Calculated properties

[DFT-r2SCAN] 2H-WSe2 in P63/mmc, Mo on W's site next to interstitial H, 2H polytype, at the measured lattice, charge 0, C2v symmetry, local vibrational mode: the highest of 3: KE(defect H)/KE(mode) = 0.99, angle between the c axis and the displacement of the defect H atom = 90 degrees
[DFT-r2SCAN] wurtzite GaN, B substitutional on Ga next to a Li interstitial, charge +1, Cs symmetry, local vibrational mode: the 3rd highest of 9, in a phonon gap: fraction of the mode's kinetic energy on one N atom 1.69 Å from the defect B atom = 0.23, fraction of the mode's kinetic energy on one N atom 1.67 Å from the defect B atom = 0.20, fraction of the mode's kinetic energy on one N atom 1.58 Å from the defect B atom = 0.19, KE(defect B)/KE(mode) = 0.10, KE(defect Li)/KE(mode) = 0.04, fraction of the mode's kinetic energy on one N atom 1.79 Å from the defect B atom = 0.02
[DFT-r2SCAN] wurtzite ZnO in P63mc, Al on Zn's site next to Cu on Zn's site, charge 0, C1 symmetry, local vibrational mode: the highest of 7, mainly a stretch of O-Al (remark: the structure may be metastable in r2SCAN): fraction of the mode's kinetic energy on one O atom 1.75 Å from the defect Al atom = 0.60, KE(defect Al)/KE(mode) = 0.36, angle between the c axis and the displacement of the defect Al atom = 70 degrees
[DFT-r2SCAN] cubic Y2O3 in Ia-3, interstitial H next to interstitial H, charge 0, C1 symmetry, local vibrational mode: the 5th highest of 6, a bend or wag of H across its bond to O (remark: the structure may be metastable in r2SCAN): fraction of the mode's kinetic energy on the defect H atom nearest to O = 0.94, fraction of the mode's kinetic energy on one O atom 0.98 Å from the defect H atom = 0.02, angle between ⟨110⟩ and the displacement of the defect H atom closest to O = 21 degrees
[DFT-r2SCAN] 4H-SiC in P63mc, no. 186, Mg substitutional on Si next to a P substitutional on C, 4H polytype, charge -1, C3v symmetry, local vibrational mode: the 2nd highest of 5, mostly of atoms other than the defect's Mg (remark: may lie within the host's longitudinal optical band): maximum kinetic energy distribution (KED) fraction among the 3 carbon atoms 2.04 Å from the defect's magnesium = 0.21, fraction of the mode's kinetic energy on a C atom 2.04 Å from the defect's Mg atom (2nd largest fraction among 3 such atoms) = 0.19, mode KE fraction on one C at 2.04 Å from defect Mg (3rd highest of 3 values) = 0.18
[DFT-r2SCAN] zinc-blende GaAs in F-43m, C on As's site next to Te on As's site, charge 0, Cs symmetry, local vibrational mode: the 3rd highest of 3, mainly a stretch of Ga-C: KE(defect C)/KE(mode) = 0.94, kinetic energy distribution (KED) fraction for one gallium atom 2.06 Å from the defect's carbon = 0.04, vibration angle of the defect's C atom from a ⟨111⟩ direction = 5 degrees
[DFT-r2SCAN] c-In2O3, S substitutional on O, charge 0, C1 symmetry, local vibrational mode: the only one, mainly a stretch of In-S, in a phonon gap (remark: may lie within the host's longitudinal optical band): KE(defect S)/KE(mode) = 0.25, fraction of the mode's kinetic energy on one In atom 2.49 Å from the defect S atom = 0.16, fraction of the mode's kinetic energy on one In atom 2.35 Å from the defect S atom = 0.05, vibration angle of the defect's S atom from a ⟨111⟩ direction = 7 degrees
[DFT-r2SCAN] wurtzite AlN in P63mc, B on Al's site next to Y on Al's site, charge 0, Cs symmetry, local vibrational mode: the highest of 3, mainly a stretch of N-B: KE(defect B)/KE(mode) = 0.61, fraction of the mode's kinetic energy on one N atom 1.47 Å from the defect B atom = 0.30, angle between the c axis and the displacement of the defect B atom = 10 degrees
[DFT-r2SCAN] ferroelectric orthorhombic HfO2, Sc substitutional on Hf next to a Si substitutional on Hf, charge -1, C1 symmetry, local vibrational mode: the 2nd highest of 2, mainly a stretch of O-Si (remark: the structure may be metastable in r2SCAN; may lie within the host's longitudinal optical band): KE(O)/KE(mode) for O at 1.67 Å from defect Si (higher ratio of 2 such atoms) = 0.51, fraction of the mode's kinetic energy on an O atom 1.67 Å from the defect's Si (smaller fraction of 2 such atoms) = 0.19, KE(defect Si)/KE(mode) = 0.13, fraction of the mode's kinetic energy on one O atom 1.71 Å from the defect Si atom = 0.05
[DFT-r2SCAN] cubic InP in F-43m, no. 216, Be substitutional on In next to a P-on-In antisite defect, charge +1, Cs symmetry, local vibrational mode: the 9th highest of 14 found about its light atoms, mostly of atoms other than the defect's Be and P, in a phonon gap (remark: further local modes may be missing; the cell may be too small): fractional contribution to the mode kinetic energy from one P neighbor 2.28 Å from the defect's P = 0.20, kinetic energy distribution (KED) fraction for one phosphorus atom 2.29 Å from the defect's beryllium = 0.16, E_kin(atom)/E_kin(mode) for P at 2.27 Å from the defect's P (higher ratio of 2 such atoms) = 0.12, fractional contribution to the mode kinetic energy from one P neighbor 2.29 Å from the defect's P = 0.10, kinetic energy distribution (KED) fraction of the mode for P at 2.27 Å from the defect P (lower-share atom of 2) = 0.10, mode KE fraction on one P at 2.22 Å from defect Be (higher of 2 values) = 0.06